Computed values

Ca2Mg3In (R-3m) by anisotropic Eliashberg theory in r²SCAN -> Tc (anisotropic Eliashberg, r2SCAN, any SOC correction included) 0.0 K